{"compound": "the reaction CH* → C* + H* on Ru(10-15)", "method": "r²SCAN+rVV10//rev-vdW-DF2", "remark": "the same calculation in rev-vdW-DF2 missed its lab check", "transition-state energy relative to the adsorbed reactant [eV]": 0.88}
{"compound": "splitting of Si(OSiH3)3–CH3 (a cluster mimicking low-k organosilica) at the Si–C bond by NH2O⁻ under aqueous conditions", "system": "explicit solvation by 3 further H2O, 1 mol dm⁻³ etchant, by an associative mechanism", "method": "ωB97M-V/SMD//B3LYP-D4", "remark": "this method missed its lab check; B3LYP-D4 and ωB97M-V disagree, so the saddle may be misplaced", "ΔG‡ at 25 °C (maximum rise in G from the reactants or any prior minimum) [kJ mol⁻¹]": 121.7, "log10 of the Eyring rate constant per bond (s⁻¹) at 25 °C and 1 M etchant": -8.5, "log10 of the bimolecular Eyring rate constant per bond (L mol⁻¹ s⁻¹, 25 °C, dilute limit)": -8.5}
{"compound": "stack of MoSe2, WSe2 and WSe2 (bottom to top) in AbA BaB CbC stacking", "system": "anion positions in capital letters, lowest plane first, strained to remove the lattice mismatch", "method": "LDA", "remark": "not checked against measurements", "valence band edge Ev relative to the vacuum above the top surface [eV]": -5.074, "CBM vs. vacuum (top surface) [eV]": -4.068}
{"compound": "N vacancy close to the SiO2/Al0.25Ga0.75N interface for the two polar orientations of Al0.25Ga0.75N", "system": "1.3 Å into the Al0.25Ga0.75N from interface 1, the metal face, (0001), of Al0.25Ga0.75N against SiO2, total charge +1, reaction: the N vacancy + H2 → 2 H on its cations", "method": "HISS + transition-state theory with a kT/h prefactor", "remark": "one path at one site in one model; not checked against measurements", "log10 of the ZPE-corrected forward rate constant in s⁻¹ at 125 °C": -2.6, "log10 of the ZPE-corrected forward rate constant in s⁻¹ at 400 °C": 4.0, "log10 k_−1 (k_−1 in s⁻¹, reverse step, ZPE-corrected) at 125 °C": -10.6, "log10 k_−1 (k_−1 in s⁻¹, reverse step, ZPE-corrected) at 400 °C": -0.8}
{"compound": "bare TiN(100) slab", "system": "reaction Et2S → C4H9S* + H* (by C-H scission, with the H going to the surface's N; Et2S = diethyl sulfide), at a gas pressure of 10 Pa, in a 1.16 nm² simulation cell", "method": "transition-state theory on rev-vdW-DF2//r²SCAN+rVV10", "remark": "this method missed its lab check on sticking probabilities; the product can fall back, so it assumes a further step that takes 1 s; with estimated vibrations", "base-10 logarithm of the per-site net rate in s⁻¹ at 150 °C, assuming no competing reactions": -14.8, "base-10 logarithm of the per-site net rate in s⁻¹ at 250 °C, assuming no competing reactions": -14.4, "base-10 logarithm of the per-site net rate in s⁻¹ at 350 °C, assuming no competing reactions": -14.1, "base-10 logarithm of the per-site net rate in s⁻¹ at 450 °C, assuming no competing reactions": -13.8}
{"compound": "bare Si(001) slab with the (2×1) reconstruction", "system": "band of the Si-Si stretch of SiH2 bonded to two Si (mixed with the motion of the slab's own bonds; the lower in wavenumber of 2 such; one mode per cell) at the reacting site after the step SiH2(g) → SiH2* (at the two atoms of one dimer (bare Si and bare Si)), cell area 2.4 nm²", "method": "PBEsol", "remark": "not checked against measurements; the product may have lower forms; less sure, as it couples to atoms that were held; rough, from few k-points", "IR band intensity per simulation cell (sum over both field directions parallel to the surface) [km/mol]": 3.6}
{"compound": "clean C54-TiSi2(001)", "system": "reaction MoCl5 → MoCl4* + Cl* at a full inhibitor layer of acetic acid (bound by AcOH → C2H3O2* + H*; 3.2 per nm²), at a gas pressure of 10 Pa, in a 1.57 nm² simulation cell", "method": "transition-state theory on rev-vdW-DF2//r²SCAN+rVV10", "remark": "not checked against measurements; an unconfirmed saddle; other bonds change too; the slab has a lower form; with estimated vibrations", "log10(k_rev/s⁻¹) at 400 °C": 0.0}
{"compound": "Ga(iPr)3 adsorbed on hydroxylated α-Al2O3(0001), with 15.3 bridging OH per nm²", "system": "molecularly adsorbed at 0.73 per nm²", "method": "ωB97M-V//r²SCAN+rVV10", "remark": "not checked against measurements", "Ead (negative values indicate attraction to the surface) [eV]": -1.22}
{"compound": "free-standing (010) slab of polar orthorhombic (Pca21) HfO2 with 6 cation layers", "system": "polarization along c, HF adsorbed on both sides, 1 per side per 26 Å² surface cell", "method": "r²SCAN+rVV10", "remark": "not checked against measurements; sensitive to the arrangement of H", "magnitude of the vacuum potential step across the slab [eV]": 0.00, "IP − IP_bare (each from the bulk valence band edge and averaged over both faces) [eV]": 0.44}
{"compound": "gaseous MgCp(OMe)", "method": "PBE0-D3(BJ)", "R(Mg-C), central atom-ligand [Å]": 2.302, "R(Mg-O), central atom-ligand [Å]": 1.764, "partial charge on the central Mg from IAO population analysis [e]": 1.77, "Bader partial charge on the Mg centre [e]": 1.73}
{"compound": "CHNH* → HCN* + H* on Si-terminated TiSi(210) (b < c < a)", "method": "harmonic transition-state theory on r²SCAN+rVV10//rev-vdW-DF2", "remark": "the same calculation in rev-vdW-DF2 missed its lab check on barriers", "base-10 logarithm of the forward reaction rate constant in s⁻¹ at 200 °C": 1.0, "base-10 logarithm of the forward reaction rate constant in s⁻¹ at 300 °C": 3.1, "base-10 logarithm of the forward reaction rate constant in s⁻¹ at 400 °C": 4.7, "lg(k_rev/s⁻¹) at 300 °C, site-normalised, unit coverages": 2.3}
{"compound": "gaseous Zr(NEtMe)2", "system": "name: bis(ethylmethylamido)zirconium", "method": "ωB97M-V without VV10//ωB97X-D3(BJ)", "remark": "not checked against measurements; a ground state's spin is unsure; spin-contaminated", "isotropic static electronic polarizability [Å^3]": 26.6}